First-principles data

When an O atom (in a molecule with no bond to the surface; bonded to C) of intact adsorbed benzaldehyde on H_fcc/Ru(0001) at θ_H = 1 (coverage 0.99 per nm²) is calculated with r2SCAN+rVV10, the d_O-C is 1.21 Å and the height above the topmost non-hydrogen atom of the adsorbate-free surface is 3.6 Å.

We ran r2SCAN+rVV10 on an O atom (in C9H21O3Ti; bonded to C and Ti; accepting an H bond from O; one of 3 alike) of the adsorbed product of the step O-H* + Ti(OiPr)4 → O-Ti(OiPr)3* + iPrOH on hydroxylated wurtzite ZnO(10-10) with 3.0 terminal OH, 3.0 bridging OH and 3.0 H2O per nm² (coverage 0.75 per nm²) (remark: the product may have lower forms) and found that its d_O-C is 1.43 Å, its d_O-Ti is 1.88 Å, its accepted H-bond length (H···acceptor, O donor) is 1.70 Å and its height above the topmost non-hydrogen atom of the adsorbate-free surface is 2.2 Å.